## orthorhombic MgReS4 (space group Cmmm)
TPSS results
computed Eg: 0.00 eV

## trigonal ZrV2SiC4 (space group P3m1)
HSE results
computed Eg: 0.00 eV

## tetragonal Ba2Ag2Pd2Sb3 (space group I-4m2)
HSE results
formation energy per atom: -0.78 eV per atom

## cubic Cs2RbAgF6 (space group Fm-3m)
r²SCAN results
formation energy per atom: -2.30 eV per atom

## rhombohedral Mg4Rh2CoAu (space group R-3m)
LDA results
net spin moment: 0.07 μ_B/atom

## tetragonal Ir8Co (space group I4/mmm)
PET-OMat-S (machine-learned potential) results
volume per atom: 14.1 Å³/atom

## W3TaB4 (space group Amm2), +3% biaxial strain in the (100) plane
BEEF-vdW results
N(E) within ~0.2 eV of EF: 0.357 states/eV per atom

## tetragonal AuCu2Li (space group I-4m2), +2.4% (110) biaxial strain
GGA-PBEsol results
volume per atom: 13.6 Å³/atom

## rhombohedral Cs2K2CdAsP (space group R-3m), ordered, space group R-3m, 0% unlike pairs
PET-OMAD-S (machine-learned potential) results
formation energy per atom: -0.37 eV per atom

## tetragonal CdZn3S4 (space group P-4m2)
GGA-PBEsol results
elastic stiffness coefficient c33: 100.5 GPa
elastic stiffness coefficient c44: 39.49 GPa
Poisson's ratio (Voigt–Reuss–Hill average): 0.328
isotropic aggregate VP: 5.050 km s⁻¹
polycrystalline transverse sound velocity: 2.555 km s⁻¹
Debye temperature derived from elastic moduli: 311.7 K

## Au5Ag4Sn (space group P3m1)
HISS results
computed Eg: 0.00 eV

## tetragonal CaSrTi2O6 (space group I-42m), under 4 GPa
MACE-MPA-0 (machine-learned potential) results
volume per atom: 11.6 Å³/atom

## cubic Laves phase YCo2 (space group Fd-3m)
GGA-PBEsol results
net spin moment: 0.57 μ_B/atom
experiment: YCo2 (amorphous): saturation moment per atom = 1.07 μB (per Co atom, extrapolated to 0 K)

## FeNiSe4 (space group P21/c)
GGA-PBEsol results
computed Eg: 0.00 eV

## monoclinic Cd3PCl3 (space group Pm)
r²SCAN results
mass per unit volume: 3.736 g/cm^3
average nearest-neighbor distance ⟨dNN⟩: 2.513 angstrom
lattice constant a: 6.954 angstrom
b-axis length: 4.383 angstrom
lattice parameter c: 6.990 angstrom
β angle of the conventional unit cell: 98.05 °
experiment: Cd3PCl3 (trigonal, P-3): density = 4.4 g/cm³ (powder, measured density)

## tetragonal Ru2CoAl3 (space group P4/mmm)
PBEsol+DMFT results
computed Eg: 0.00 eV